Ni [Im-3m] by LDA -> electronic density of states near the Fermi level (within about 0.2 eV) 1.831 states/eV per atom, mean carrier speed at the Fermi energy 2.915 10⁵ m/s
B2 RhAl [Pm-3m] by PBE -> electronic density of states near the Fermi level (within about 0.2 eV) 0.287 states/eV per atom, mean carrier speed at the Fermi energy 5.495 10⁵ m/s, G_VRH 91.33 GPa, polycrystalline Young's modulus (Hill) 237.2 GPa, single-crystal elastic constant C11 289.8 GPa, single-crystal elastic constant C12 149.5 GPa
tetragonal Ba2RuTaO6 [P4/mmm] by revPBE -> electronic density of states near the Fermi level (within about 0.2 eV) 0.292 states/eV per atom, DOS spin polarization near EF -37.56 %, maximum local spin moment 0.587 μB
TiWO5 [Amm2] by PBEsol -> electronic density of states near the Fermi level (within about 0.2 eV) 0.084 states/eV per atom